{"compound": "Ba-Pt-Ga-Sn compound Ba2Pt6GaSn", "space_group": "C2/m", "method": "r2SCAN meta-GGA", "average QTAIM atomic volume of Ba [Å^3]": 26.0, "average QTAIM atomic volume of Pt [Å^3]": 24.0, "average QTAIM atomic volume of Ga [Å^3]": 14.1, "average QTAIM atomic volume of Sn [Å^3]": 19.8}
{"compound": "Mg-Ga compound MgGa6", "space_group": "P4/nbm", "method": "r2SCAN meta-GGA", "average QTAIM atomic volume of Mg [Å^3]": 7.8, "average QTAIM atomic volume of Ga [Å^3]": 20.5}
{"compound": "Cu3 S1 Se2 Ta1 Te1", "space_group": "Cm", "method": "r2SCAN meta-GGA", "average QTAIM atomic volume of Cu [Å^3]": 15.1, "average QTAIM atomic volume of Ta [Å^3]": 14.5, "average QTAIM atomic volume of Te [Å^3]": 36.7, "average QTAIM atomic volume of Se [Å^3]": 30.6, "average QTAIM atomic volume of S [Å^3]": 27.1}
{"compound": "Cr1 Fe3 Ni2 O24 P6", "space_group": "R3", "method": "r2SCAN+U", "average QTAIM atomic volume of Ni [Å^3]": 10.1, "average QTAIM atomic volume of Fe [Å^3]": 7.4, "average QTAIM atomic volume of Cr [Å^3]": 6.6, "average QTAIM atomic volume of P [Å^3]": 2.8, "average QTAIM atomic volume of O [Å^3]": 14.8}
{"compound": "hexagonal elpasolite Cs2NaAlF6", "space_group": "R-3m", "method": "r2SCAN meta-GGA", "average QTAIM atomic volume of Cs [Å^3]": 32.0, "average QTAIM atomic volume of Na [Å^3]": 8.1, "average QTAIM atomic volume of Al [Å^3]": 3.0, "average QTAIM atomic volume of F [Å^3]": 14.7}
{"compound": "niobium iron silicide Nb4FeSi3", "space_group": "I4/mcm", "method": "r2SCAN meta-GGA", "average QTAIM atomic volume of Nb [Å^3]": 14.6, "average QTAIM atomic volume of Fe [Å^3]": 12.4, "average QTAIM atomic volume of Si [Å^3]": 16.7}
{"compound": "Ba2(BO3)Cl", "space_group": "P-3m1", "method": "r2SCAN meta-GGA", "average QTAIM atomic volume of Ba [Å^3]": 24.5, "average QTAIM atomic volume of B [Å^3]": 1.7, "average QTAIM atomic volume of O [Å^3]": 15.5, "average QTAIM atomic volume of Cl [Å^3]": 35.3}
{"compound": "Sr2Pd3Au4", "space_group": "Fmmm", "method": "r2SCAN meta-GGA", "average QTAIM atomic volume of Sr [Å^3]": 17.1, "average QTAIM atomic volume of Pd [Å^3]": 18.5, "average QTAIM atomic volume of Au [Å^3]": 23.2}
{"compound": "potassium cerium hafnium selenide K4Ce3HfSe8", "space_group": "R-3m", "method": "r2SCAN+rVV10", "average QTAIM atomic volume of K [Å^3]": 21.5, "average QTAIM atomic volume of Ce [Å^3]": 21.7, "average QTAIM atomic volume of Hf [Å^3]": 14.7, "average QTAIM atomic volume of Se [Å^3]": 38.3}
{"compound": "Rb4Ac3ScS8", "space_group": "R-3m", "method": "r2SCAN+rVV10", "average QTAIM atomic volume of Rb [Å^3]": 28.7, "average QTAIM atomic volume of Sc [Å^3]": 11.3, "average QTAIM atomic volume of Ac [Å^3]": 25.0, "average QTAIM atomic volume of S [Å^3]": 35.7}
{"compound": "Al2 O7 Si2", "space_group": "C2/c", "method": "r2SCAN meta-GGA", "average QTAIM atomic volume of Al [Å^3]": 3.4, "average QTAIM atomic volume of Si [Å^3]": 2.7, "average QTAIM atomic volume of O [Å^3]": 14.8}
{"compound": "C1 Ga2 N1 Ta4", "space_group": "P-3m1", "method": "r2SCAN meta-GGA", "average QTAIM atomic volume of Ta [Å^3]": 14.0, "average QTAIM atomic volume of Ga [Å^3]": 17.2, "average QTAIM atomic volume of C [Å^3]": 10.4, "average QTAIM atomic volume of N [Å^3]": 10.2}